Calculated properties

a learned potential, on slabs that it relaxed and DFT didn't run on CaAl2Si2-type BaCd2As2, face: (0 0 1) finished: average surface energy of the equilibrium crystal shape from slabs relaxed with a machine-learned potential rather than DFT = 0.53 J/m^2, area fraction of the dominant facet family in the Wulff shape (MLIP-relaxed slabs, no DFT relaxation) = 89 %, flatness of the equilibrium crystal shape from slabs relaxed with a machine-learning potential rather than DFT = 1, elongation of the Wulff construction from slabs optimized with a machine learning interatomic potential but not with DFT = 1.1, equilibrium morphology sphericity (slabs optimised by ML potential, not by DFT) = 0.84, relative area of the {001} form in the equilibrium morphology (slabs optimised with a machine-learning force field, not by DFT) = 11 %
a learned potential, on slabs that it relaxed and DFT didn't run on Gd2O2(OH)Cl (space group Pm) finished: average surface energy of the equilibrium crystal shape from slabs relaxed with a machine-learned potential rather than DFT = 0.71 J/m^2, area fraction of the dominant facet family in the Wulff shape (MLIP-relaxed slabs, no DFT relaxation) = 36 %, flatness of the equilibrium crystal shape from slabs relaxed with a machine-learning potential rather than DFT = 1.79, elongation of the Wulff construction from slabs optimized with a machine learning interatomic potential but not with DFT = 1.1, equilibrium morphology sphericity (slabs optimised by ML potential, not by DFT) = 0.83
a learned potential, on slabs that it relaxed and DFT didn't run on CsLiZn2Sb2 (space group P-3m1), face: (0 0 1) finished: average surface energy of the equilibrium crystal shape from slabs relaxed with a machine-learned potential rather than DFT = 0.42 J/m^2, area fraction of the dominant facet family in the Wulff shape (MLIP-relaxed slabs, no DFT relaxation) = 37 %, flatness of the equilibrium crystal shape from slabs relaxed with a machine-learning potential rather than DFT = 1, elongation of the Wulff construction from slabs optimized with a machine learning interatomic potential but not with DFT = 1.05, equilibrium morphology sphericity (slabs optimised by ML potential, not by DFT) = 0.93, relative area of the {001} form in the equilibrium morphology (slabs optimised with a machine-learning force field, not by DFT) = 19 %
a learned potential, on slabs that it relaxed and DFT didn't run on CrVO4-type InPO4 finished: average surface energy of the equilibrium crystal shape from slabs relaxed with a machine-learned potential rather than DFT = 0.82 J/m^2, area fraction of the dominant facet family in the Wulff shape (MLIP-relaxed slabs, no DFT relaxation) = 89 %, flatness of the equilibrium crystal shape from slabs relaxed with a machine-learning potential rather than DFT = 1.57, elongation of the Wulff construction from slabs optimized with a machine learning interatomic potential but not with DFT = 1.05, equilibrium morphology sphericity (slabs optimised by ML potential, not by DFT) = 0.83